Simulation summary

compound, space group, case, theory, remark, result
N on O's site in amorphous In2O3, -, "at an O site originally bonded to In at 2.12 Å, In at 2.13 Å, In at 2.26 Å, In at 2.36 Å", DD-PBE0, "a learned potential made the glass; not checked against measurements, and a related check on crystals missed; a single hole may be bound too weakly; one site in one model", transition level below conduction band (+1/0) 0.59 eV; transition level below conduction band (0/-1) 0.92 eV; transition level above valence band (+1/0) 1.90 eV; transition level above valence band (0/-1) 1.58 eV
α-aluminium oxide, R-3c, "S-on-O substitution, net spin 0 μB at charge +4 and 1 μB at charge +3", r2SCAN, it has rearranged away from the named sites; one charge is never the lowest (negative U); an unsure charge correction, mass-weighted displacement ΔQ between the charge states (+4/+3) 3.16 amu^½ Å; largest displacement of an atom between the charge states (+4/+3) 0.39 Å
"aqueous GaCl2(H2O)-NH2 + HBr reaction (Ga–N cleavage, GaN cluster model)", -, "3 further explicit waters, etchant at 1 mol/L, its parts already together, a path on which the metal first binds the new group", ωB97M-V/SMD//B3LYP-D4, "this method missed its lab check; the change with temperature is unreliable; the metal has fewer neighbors than in many solids, so may react far more easily than its film; the metal may hold too few waters; ωB97M-V's barriers on metals are below measured ones", "Gibbs energy barrier at 80 °C (largest rise from the reactants or any minimum reached first) 52.1 kJ/mol; log10 of the Eyring rate per bond in s⁻¹ (80 °C, 1 mol/L of preassociated etchant) 5.2"
4H-silicon carbide, -, "B–O complex (B_C–O_i), 4H polytype, charge +2, spin 1/2, on the quasi-cubic site of C, about Cs symmetry, nucleus: C with 4 Si at 1.86 to 1.91 Å, 3.13 Å from the atom with the most spin, mean of 2 alike", r2SCAN on HSE06 geometries, -, net spin on the atom (in its Voronoi cell) 0.036 electrons